DFT results

r²SCAN with HSE06 band edges predicts that ZrNi2Ga on an InGaAs2 (001) substrate (remark: this method failed its lab check) has an n-type Schottky barrier height of -0.21 eV and a p-type Schottky barrier height of 0.72 eV.
a dielectric-dependent hybrid+SOC gives β-Al0.5In0.25Ga1.25O3/β-AlIn0.25Ga0.75O3, coherently strained to (001)-oriented β-Ga2O3 a conduction band discontinuity ΔE_c (positive if higher in the second layer) of 0.348 eV, a theoretical energy gap of the first layer of 5.159 eV and a theoretical energy gap of the second layer of 5.706 eV.
r²SCAN with HSE06 band edges predicts that CrY on amorphous ZrO2 (remark: a learned potential made the glass; doubtful) has a p-type Schottky barrier height of 4.341 eV.
r²SCAN with HSE06 band edges predicts that PtIn2 on ZnTe(110) (remark: this method failed its lab check) has an n-type Schottky barrier height of 1.03 eV and a p-type Schottky barrier height of 0.93 eV.
r²SCAN+rVV10 predicts that a film of P4/nmm lanthanum oxyfluoride (100) on Cmcm thallium iodide (010) has an interfacial work of separation of 0.49 J m-2, a minimum interfacial distance of 2.53 angstrom and an interface dipole of -1.41 eV.
r2SCAN gives pentatungsten trisilicide on an InGaAs2 (001) substrate an interfacial energy of 1.41 J m-2.
r²SCAN+rVV10 with HSE06 band edges predicts that Ni(001) on Zr-ended SrZrO3(010) (orthorhombic perovskite structure) has an n-type Schottky barrier height of 2.00 eV.
r2SCAN gives Lu on GaSb(110) an interfacial energy of -2.07 J m-2.
r²SCAN+rVV10 predicts that a film of I4/mmm diplatinum silicide (101) on Fm-3m cadmium fluoride (110) (remark: this method failed a lab check: work of separation) has an interfacial work of separation of 0.89 J m-2.
r²SCAN with hybrid band edges predicts that the gallium nitride–amorphous Si0.8Nd0.2O1.9 interface (remark: a learned potential made the glass; 4f levels left out) has a hole tunneling barrier of 1.323 eV.
HSE06+SOC predicts that In0.3125Ga0.6875As0.5625P0.4375/In0.25Al0.5625Ga0.1875P, coherently strained to (001)-oriented GaAs has a conduction band discontinuity ΔE_c (positive if higher in the second layer) of 0.039 eV, a valence band discontinuity ΔE_v (positive if higher in the first layer) of 0.592 eV, a theoretical energy gap of the first layer of 1.385 eV and a theoretical energy gap of the second layer of 2.016 eV.
dielectric-dependent PBE0 gives the silicon–amorphous Lu2Zn2O5 interface (remark: a learned potential made the glass; this method failed its lab check) a theoretical dielectric film band gap (E_g) of 4.400 eV.
r²SCAN+rVV10 gives a film of I4/mmm titanium trialuminide (101) on P21/m vanadium pentoxide (001) (remark: this method failed a lab check: work of separation) an interfacial work of separation of 3.54 J m-2.
r2SCAN predicts that hafnium digermanide on a zinc telluride (001) substrate has an interfacial energy of 0.41 J m-2.
r²SCAN+rVV10 with HSE06 band edges predicts that I41md niobium arsenide (103) deposited on P63/mmc magnesium boron nitride (10-10) (remark: this method failed a lab check: a barrier's change between two metals on one substrate) has an n-type Schottky barrier height of 1.26 eV and a p-type Schottky barrier height of 1.31 eV.
r²SCAN+rVV10 predicts that a film of R-3m cuprous chromite (1-102) on Fm-3m germanium telluride (100) has an interfacial work of separation of 0.70 J m-2, a minimum interfacial distance of 2.92 angstrom and an interface dipole of 0.40 eV.